DFT results

HgZn4S2Te3 (space group Cm, no. 8)
functional: PET-OMat-S (machine-learned potential)
formation energy from the elements: -0.47 eV per atom

ScAlN2, thin film exposing the (001) face, film thickness ~8 Å, {100}-oriented with respect to the parent cubic axes, In in place of the outermost Sc
functional: HSE12
theoretical minimum direct energy gap: 2.386 eV